{"formula": "Co", "sg": "P63/mmc", "case": "triangular 15-atom Co islands on the (0001) surface, unreconstructed, one layer high on the crystal's own sites, 6×6 cell, one bounded by A steps (square microfacets) and one by B steps (triangular microfacets)", "xc": "PBEsol", "remark": "not checked against measurements; includes the corners and the periodic images", "energy of the A-step island minus the B-step island's [meV]": 691, "energy of the A-step island minus the B-step island's (per atomic spacing of perimeter) [meV]": 42.1}